Calculated properties

4H-SiC, C vacancy, 4H polytype, charge -1, spin 1/2, on the quasi-cubic site of C, about Cs symmetry, nucleus: C with 4 Si at 1.87 to 1.93 Å, 1.93 Å from the atom with the most spin, mean of 2 alike | HSE06 hybrid DFT | principal ¹³C hyperfine value (smallest in size): 35.5 MHz | principal ¹³C hyperfine value (middle in size): 35.8 MHz | principal ¹³C hyperfine value (largest in size): 50.6 MHz | core-polarization part of the isotropic ¹³C hyperfine coupling: -4.40 MHz